Simulation summary

1. fluorinated β-Ga2O3(010) slab with a terminal F density of 2.9 nm⁻² and a bridging F density of 8.7 nm⁻², etch step *GaF3 + *O + HF(g) + H2O(g) → *GaF3-F + *O-H + H2O(g) (HF splitting its H-F bond over GaF3 and O, with H2O as the proton's relay), 1.37 nm² surface cell: r²SCAN+rVV10 (remark: the saddle covers only a later part of the step; the surface is metastable, as it has a lower form; charges from the smooth valence density) Bader charge on the reacting Ga in the TS 2.10 e, Bader charge on the reacting F in the TS -0.72 e
2. bare GaN(10-10), reaction N2H4(g) → NH2* + NH2* (dissociative adsorption; NH2 goes to the Ga atom and NH2 to the N atom) at two bonded surface atoms (bare Ga and bare N), 1.32 nm² surface cell: r²SCAN+rVV10 (remark: its electronic state is in doubt) Bader charge on the reacting Ga atom in the transition state 1.81 e